DFT results

crystal	space group	system	functional	remark	defect formation energy [eV]
sodium silver bismuth bromide NaAg2BiBr6	R3, #146	neutral point defect O_i, 30-site supercell, all Δμ = 0 relative to the elemental phases	hybrid DFT (HSE06)	doubtful: it includes the strain energy of another functional's geometry	0.69